DFT results

formula, space group, case, functional, remark, conduction-band effective mass [m_0]
AgAlCd2Te4, "I-42m, tetragonal", -, AM05, -, 0.09
O6Si2Sn, "C222, orthorhombic", "+2.4% biaxial strain parallel to (001), zero out-of-plane strain", DFT (PBEsol), -, 0.61
RbTlIn2Cl4, P2/m, -, DFT-LDA, doubtful, 0.37
γ-dinickel orthosilicate, -, at 10 GPa, DFT (PBEsol), -, 1.02
C4Cl3CoO4Si, "R3, rhombohedral", uniaxial strain ∥ [11-20]: +0.75%, vdW-DF-cx, doubtful, 7.94
ordered Sn0.5Ge0.5Se, "Pm, monoclinic", uniaxial strain ∥ [010]: +0.75%, DFT-LDA, -, 0.29
CsHI2, "I4/mcm, tetragonal", uniaxial strain ∥ [100]: -1.5%, DFT-LDA, -, 0.70
AsB5P2Sb2, "R3m, rhombohedral", "ordered, space group R3m, 12% unlike pairs", mTASK, -, 0.32